Simulation summary

C replacing O next to La replacing Hf in o-HfO2 (Pca21) (charge +1, at a 4-fold site of O, C1 symmetry, local vibrational mode: the only one) was studied in r²SCAN (remark: its lab check passed, but had no case like this), where its isotope shift of the harmonic wavenumber (¹³C in place of ¹²C at the defect's C) equals -21.9 cm-1. N replacing O next to an In-site vacancy in monoclinic indium gallium zinc oxide (InGaZnO4) (P2/m) (Ga and Zn ordered in rows, charge +1, C1 symmetry, local vibrational mode: the 3rd highest of 3 found about its light atoms, mostly of atoms other than the defect's N) was studied in r²SCAN (remark: its lab check passed, but had no case like this; the defect has a further local mode, which wasn't calculated; may lie within the host's longitudinal optical band), where its isotope shift of the harmonic wavenumber (¹⁵N in place of ¹⁴N at the defect's N) equals -1.3 cm-1. Al replacing Ga next to a Be interstitial defect in wurtzite GaN (P63mc) (charge +2, Cs symmetry, local vibrational mode: the 3rd highest of 10 found about its light atoms) was studied in r²SCAN (remark: further local modes may be missing), where its isotope shift of the harmonic wavenumber (¹⁵N in place of ¹⁴N at an N 1.83 Å from the defect's Al) equals -10.1 cm-1. Within r²SCAN, B replacing Mg next to Sc replacing Mg in B1 MgO (charge +1, Cs symmetry, local vibrational mode: the 2nd highest of 3) (remark: its lab check passed, but had no case like this) is found to have an isotope shift of the harmonic wavenumber (¹⁰B in place of ¹¹B at the defect's B) of 22.4 cm-1.